{"compound": "WSSe", "space_group": "P-6m2, no. 187", "system": "(0001)-plane biaxial strain: +1%", "method": "PBE+D3(BJ)", "hole mass (harmonic mean over directions) [m_e]": 0.665, "energy relative to the unstrained cell [meV/atom]": 2.851, "mean in-plane stress, positive in tension [GPa]": 2.594}
{"compound": "ZnSe", "space_group": "P63mc", "method": "PBE", "hole mass (harmonic mean over directions) [m_e]": 0.233, "measured": "ZnSe (phase not stated): hole mass = 0.6 m_e (300 K, zincblende and wurtzite not distinguished)"}